[r2SCAN] barium tin arsenide BaSn2As2 in P63/mmc, no spin: ρ_calc = 5.88 g/cc, atomisation energy per atom = 3.48 eV/atom, density of states at the Fermi level = 0.02 per eV per atom
[optB86b-vdW] BiLuPoSe2 in R3m: ρ_calc = 8.40 g/cc, E_hull (compound itself excluded from the hull) = 36 meV/atom
[r2SCAN] LuTaO4 in P21: ρ_calc = 10.38 g/cc, E_hull (compound itself excluded from the hull) = 59 meV/atom, atomisation energy per atom = 7.41 eV/atom; vs experiment: LuTaO4 (phase not stated): density 9.75 g/cm³
[r2SCAN+rVV10] CdBaSi4S10 in I-4: ρ_calc = 2.46 g/cc, E_hull (compound itself excluded from the hull) = 63 meV/atom, atomisation energy per atom = 4.32 eV/atom
[optB86b-vdW] Au4P2S6 in C2/m: ρ_calc = 5.85 g/cc, E_hull (compound itself excluded from the hull) = 31 meV/atom
[r2SCAN+rVV10] tetragonal scheelite BVO in I41/a: ρ_calc = 7.13 g/cc, E_hull (compound itself excluded from the hull) = -76 meV/atom, atomisation energy per atom = 5.32 eV/atom; vs experiment: BiVO4 (pucherite, Pbcn): density 6.63 g/cm³ (calculated from unit cell, X-ray)
[r2SCAN] lutetium nickel antimonide Lu2NiSb4 in P-4m2: ρ_calc = 8.89 g/cc, E_hull (compound itself excluded from the hull) = 59 meV/atom, atomisation energy per atom = 4.07 eV/atom, density of states at the Fermi level = 0.41 per eV per atom
[r2SCAN] barium calcium fluoride BaCa2F6 in Immm: ρ_calc = 3.96 g/cc, atomisation energy per atom = 5.45 eV/atom
[r2SCAN+rVV10] sulvanite-type copper tantalum selenide: ρ_calc = 6.45 g/cc, E_hull (compound itself excluded from the hull) = -68 meV/atom, atomisation energy per atom = 4.51 eV/atom
[r2SCAN] Li2MoO4 in I-4: ρ_calc = 3.11 g/cc, E_hull (compound itself excluded from the hull) = 53 meV/atom, atomisation energy per atom = 5.15 eV/atom; vs experiment: Li2MoO4 (R-3): density 3.03 g/cm³ (single crystal)
[r2SCAN] calcium cerium lead nitride CaCe2PbN in P4/mmm: ρ_calc = 7.25 g/cc, E_hull (compound itself excluded from the hull) = 12 meV/atom, atomisation energy per atom = 4.60 eV/atom, density of states at the Fermi level = 0.51 per eV per atom
[PBE] NbV2 intermetallic in Fd-3m: ρ_calc = 7.07 g/cc, E_hull (compound itself excluded from the hull) = 13 meV/atom, atomisation energy per atom = 5.96 eV/atom, density of states at the Fermi level = 1.91 per eV per atom
[r2SCAN] LuCuSi in P63mc: ρ_calc = 8.63 g/cc, E_hull (compound itself excluded from the hull) = -49 meV/atom, atomisation energy per atom = 4.99 eV/atom, density of states at the Fermi level = 0.17 per eV per atom
[r2SCAN] strontium copper sulfide Sr4Cu2S3 in P-3m1: ρ_calc = 4.10 g/cc, E_hull (compound itself excluded from the hull) = 51 meV/atom, atomisation energy per atom = 4.26 eV/atom, density of states at the Fermi level = 0.23 per eV per atom
[r2SCAN] calcium tungstate (CaWO4) in P2/c: ρ_calc = 6.26 g/cc, atomisation energy per atom = 6.41 eV/atom; vs experiment: CaWO4 (scheelite, I41/a): density 6.1 g/cm³ (single crystal)
[r2SCAN+rVV10] KLi2O3H3 in P21/m: ρ_calc = 2.09 g/cc, E_hull (compound itself excluded from the hull) = -30 meV/atom, atomisation energy per atom = 3.82 eV/atom
[r2SCAN] U3B2C3 in Cmmm: ρ_calc = 12.17 g/cc, E_hull (compound itself excluded from the hull) = 7 meV/atom, atomisation energy per atom = 6.90 eV/atom, density of states at the Fermi level = 0.76 per eV per atom
[r2SCAN] Re6OsPd intermetallic in P-6m2: ρ_calc = 20.19 g/cc, E_hull (compound itself excluded from the hull) = 17 meV/atom, atomisation energy per atom = 7.23 eV/atom, density of states at the Fermi level = 0.75 per eV per atom
[r2SCAN] TaNF in Pmmn: ρ_calc = 9.05 g/cc, atomisation energy per atom = 6.55 eV/atom, density of states at the Fermi level = 0.317 per eV per atom
[r2SCAN] CaHgIn intermetallic in Pnma: ρ_calc = 7.61 g/cc, E_hull (compound itself excluded from the hull) = 0 meV/atom, atomisation energy per atom = 2.21 eV/atom, density of states at the Fermi level = 0.30 per eV per atom
[r2SCAN] strontium platinum arsenide SrPtAs in P63/mmc: ρ_calc = 8.36 g/cc, E_hull (compound itself excluded from the hull) = 10 meV/atom, atomisation energy per atom = 4.60 eV/atom, density of states at the Fermi level = 0.63 per eV per atom
[r2SCAN+rVV10] rubidium sodium gadolinium chloride Rb2NaGdCl6 in Fm-3m: ρ_calc = 3.15 g/cc, E_hull (compound itself excluded from the hull) = 28 meV/atom, atomisation energy per atom = 3.95 eV/atom
[r2SCAN+U+rVV10] vanadium molybdenum oxide VMo3O6 in R3: ρ_calc = 6.30 g/cc, E_hull (compound itself excluded from the hull) = 9 meV/atom
[PBE] NaGeTaO5 in C2/c: ρ_calc = 5.52 g/cc, E_hull (compound itself excluded from the hull) = -24 meV/atom, atomisation energy per atom = 5.85 eV/atom